Computed values

Crystal & Space group & Functional & Calculated lowest direct band-gap energy E_dir [eV] \\
\hline
monoclinic HfTl2Br2I4 & C2/m, #12 & HSE & 3.010 \\
monoclinic lanthanum orthotantalate (LaTaO4) & P2/c, #13 & r2SCAN+rVV10 & 4.673 \\